According to DFT-r2SCAN, the lead hafnium titanium oxide Pb2HfTiO6 (P4mm) has an enthalpy of formation of -2.73 eV atom⁻¹.